Computed values

Crystal & Space group & System & Functional & Remark & Result \\
\hline
Pt3Al & P4/mbm & - & MS1 & doubtful & density of states within about 0.4 eV of the Fermi energy 0.504 states/eV per atom \\
CaIn2Bi & P4/mmm & - & vdW-DF-C09 & - & density of states within about 0.4 eV of the Fermi energy 0.451 states/eV per atom \\
Ta2Ru & P-3m1 & - & BEEF-vdW & - & density of states within about 0.4 eV of the Fermi energy 0.545 states/eV per atom \\
monoclinic Ta$_{5}$W$_{2}$VC$_{8}$ & Cm, no. 8 & neutral W vacancy defect (site 1 of 2), 48-atom cell & GGA-PBEsol & doubtful: the average over energy may be far from the value at the Fermi level itself, and can even change the other way & density of states within about 0.4 eV of the Fermi energy 0.345 states/eV per atom \\
Ta6Mo5Co & Immm & - & GGA-PBEsol & - & density of states within about 0.4 eV of the Fermi energy 0.629 states/eV per atom; isotropic shear modulus μ (Hill approximation) 103.8 GPa; Hill-averaged Young's modulus 272.9 GPa; Hill-averaged Poisson ratio 0.314; v$_{L}$ (polycrystal) 5.208 km s⁻¹; aggregate shear-wave velocity V$_{S}$ 2.712 km s⁻¹ \\
cubic Pd$_{3}$In & Pm-3m, no. 221 & Pt on the In site, 12.5% Pt & BEEF-vdW & - & density of states within about 0.4 eV of the Fermi energy 0.860 states/eV per atom \\
tetragonal CaMg$_{2}$Au$_{2}$ & I4/mmm, no. 139 & - & GGA-PBEsol & - & density of states within about 0.4 eV of the Fermi energy 0.440 states/eV per atom \\
tetragonal Ba$_{2}$Rh$_{3}$PdSb$_{4}$ & P-4m2, no. 115 & - & r²SCAN & - & density of states within about 0.4 eV of the Fermi energy 0.603 states/eV per atom \\
Ti2AgAl5 & P4/mmm & Hg substituting for Al (next to 8 Al and 4 Ti), 1 in 20 & LDA & - & density of states within about 0.4 eV of the Fermi energy 0.420 states/eV per atom \\
Ca3Pt7Al2 & C2/m & neutral Pt vacancy (7-fold site), 36-atom cell & r²SCAN & - & density of states within about 0.4 eV of the Fermi energy 0.410 states/eV per atom \\
monoclinic Na$_{6}$CdGe$_{2}$ & C2/m, no. 12 & - & GGA-PBEsol & - & density of states within about 0.4 eV of the Fermi energy 0.193 states/eV per atom \\
HfZrTaS6 & - & Br substituting for S (next to 1 Hf and 2 Zr) in a sheet, 1 in 18 & HSE & doubtful: the cells may differ in a second way, such as a distortion that only some of them made, so their differences needn't come from the stated change & density of states within about 0.4 eV of the Fermi energy 0.211 states/eV per atom \\
beta-Ta$_{2}$N & - & Ge on the Ta site, 1 in 18 & HSE & - & density of states within about 0.4 eV of the Fermi energy 0.259 states/eV per atom \\
tetragonal W$_{2}$IrCo & P4/mmm, no. 123 & Cu on the Co site, 1 in 8 & GGA-PBEsol & - & density of states within about 0.4 eV of the Fermi energy 0.583 states/eV per atom \\
PdF5 & C2/c & - & LDA & - & density of states within about 0.4 eV of the Fermi energy 0.901 states/eV per atom \\
WAl5 & P6322 & Ir substituting for W, 1 in 8 & r2SCAN+D3(BJ)-ATM & - & density of states within about 0.4 eV of the Fermi energy 0.212 states/eV per atom \\